Computed values

Crystal, Symmetry, Theory, Remark, Result
SnPb5Si2, Amm2, r²SCAN, without LO-TO splitting, top zone-centre optical mode 286 cm^-1
ordered HgSe0.125Te0.875, P-42m, PET-MAD-S 1.6 (machine-learned potential), without LO-TO splitting, top zone-centre optical mode 149 cm^-1
HfZr3C, Pm-3m, HSE06, -, D(E) averaged from about 0.2 eV below to about 0.2 eV above EF 0.846 states/eV per atom
CdAl2O4, P-42m, SevenNet-l3i5 (machine-learned potential), -, G_Hill 39.77 GPa; Young's modulus (Voigt–Reuss–Hill average) 105.4 GPa; elastic stiffness coefficient c11 128.1 GPa; elastic stiffness coefficient c12 94.76 GPa; elastic stiffness coefficient c13 72.65 GPa; elastic stiffness coefficient c33 166.6 GPa
NbPt3Zn2, P4/mmm, r²SCAN, -, D(E) averaged from about 0.4 eV below to about 0.4 eV above EF 0.358 states/eV per atom; ω_max(Γ) of the simulation cell 233.4 cm^-1
IrB, P63/mmc, r²SCAN, without LO-TO splitting, top zone-centre optical mode 639 cm^-1
AuGaTe2, P1, r²SCAN-L, doubtful: it relaxed to a cell whose proportions differ from the given one's by over 8%, formation energy from the elements -0.22 eV/atom
MoAs, P-6m2, r²SCAN, -, Debye temperature derived from elastic moduli 478.1 K